{"formula": "LuAgCuZn3", "sg": "Amm2", "xc": "PBEsol", "electronic DOS in a window of about ±0.4 eV centered on the Fermi energy [states/eV per atom]": 0.408, "highest Γ-point phonon frequency of the simulation cell [cm^-1]": 271.7}
{"formula": "TiPdP", "sg": "P-62m", "xc": "vdW-DF2", "E_f [eV per atom]": -0.64}
{"formula": "Tl2HSBr", "sg": "P4mm", "case": "lattice fixed to that of Tl2HSI", "xc": "LDA", "remark": "doubtful: differences from other cells or methods may come from unequal k-meshes, smearings or other settings", "direction-averaged optical dielectric constant": 6.495}
{"formula": "Al2In2N2PAs", "sg": "Cm", "xc": "HSE06", "E_f [eV per atom]": -0.26}
{"formula": "Ba2SrSnO", "sg": "P4/mmm", "xc": "r2SCAN", "E_f [eV per atom]": -1.63}
{"formula": "stannite Cu2CdSnS4", "xc": "HSE06", "calculated energy gap [eV]": 1.19, "expt.": "band gap 1.39 eV (tetragonal)"}
{"formula": "Rb2CdI3Cl", "sg": "Immm", "xc": "r2SCAN+D3(BJ)", "minimum optical phonon frequency ω_min at the Γ point (imaginary modes negative) [cm^-1]": 18.83, "direction-averaged optical dielectric constant": 3.360, "mean long-wavelength refractive index": 1.833}
{"formula": "SbF3", "sg": "Ama2", "case": "at 0.5 GPa", "xc": "HSE06+D3", "remark": "without LO-TO splitting", "top zone-centre optical mode [cm^-1]": 587}
{"formula": "ZrHf3N4", "sg": "I4/mmm", "xc": "WC", "electronic DOS in a window of about ±0.2 eV centered on the Fermi energy [states/eV per atom]": 0.297}
{"formula": "K3RbCdAs2", "sg": "R3m", "xc": "MN15-L", "electron band mass [mₑ]": 0.25}
{"formula": "KLi2F3", "sg": "I4/mmm", "xc": "PBEsol", "electron band mass [mₑ]": 0.62}
{"formula": "InAl2NAs2", "sg": "P3m1", "case": "-1.5% (0001) biaxial strain", "xc": "r2SCAN", "energy relative to the unstrained structure [meV per atom]": 5.560, "average of the two in-plane principal stresses (tension taken as positive) [GPa]": -2.946}
{"formula": "CaMgS2", "sg": "Cmcm", "xc": "PBEsol", "minimum optical phonon frequency ω_min at the Γ point (imaginary modes negative) [cm^-1]": 83.47, "direction-averaged optical dielectric constant": 4.987, "mean long-wavelength refractive index": 2.233}
{"formula": "Ti4MgC2P", "sg": "P-6m2", "xc": "PBEsol", "ρ(300 K) [μΩ·cm]": 30.3}
{"formula": "InGa3PSb3", "sg": "P3m1", "xc": "revTPSS", "remark": "doubtful: it includes the strain energy of another functional's geometry", "E_f [eV per atom]": -0.05}
{"formula": "InHCl", "sg": "I4/mmm", "case": "at 2 GPa", "xc": "HISS", "minimum optical phonon frequency ω_min at the Γ point (imaginary modes negative) [cm^-1]": 32.59}